Computed values

Within DFT (PBEsol), Zr substituting for Zn in ilmenite-type ZnGeO3 (space group R-3) (1 in 8) is found to have a substitution energy of -2.27 eV.

rock salt chromium(III) nitride (001) (6.1 Å slab) was studied in PBEsol+SOC (remark: not the ground state; doubtful: it includes the strain energy of another functional's geometry), where its γ_surf equals 1.48 J m-2.

Within SG4, Cu2Sb3 (10-11) (space group R-3c) (14.0 Å slab) is found to have a work function Φ of 4.35 eV.

P substituting for S in HfSSe (space group P-1) (1 in 12) was studied in DFT-LDA (remark: doubtful: it includes the strain energy of another functional's geometry), where its substitution energy equals 2.43 eV.

Within DFT-LDA, SrTcO3 (110) (space group C2/m) (10.4 Å slab) is found to have an ionization potential (IP) of 3.97 eV.

Within r2SCAN meta-GGA, Ni3Ag5 (space group Cmmm) is found to have a crystal density of 10.10 g/cm^3, a mean nearest-neighbour (NN) spacing of 2.680 Å, a length of lattice vector a of 7.850 Å, a unit-cell edge length b of 7.864 Å, a c-axis lattice parameter of 3.810 Å and an average distance from Ni to its 12 nearest neighbors of 2.736 Å.

Rb2KCoH6 (space group Fm-3m) was studied in HSE06 hybrid DFT, where its length of lattice vector a equals 8.398 Å, its crystal density equals 3.084 g/cm^3, its mean nearest-neighbour (NN) spacing equals 1.966 Å and its shortest interatomic distance equals 1.571 Å.

Within HSE06 hybrid DFT, a Ga_Ge center in dinickel germanide (Ni2Ge) (space group P63/mmc) (1 out of 12) is found to have a D(E) averaged from about 0.4 eV below to about 0.4 eV above EF of 0.394 states/eV per atom.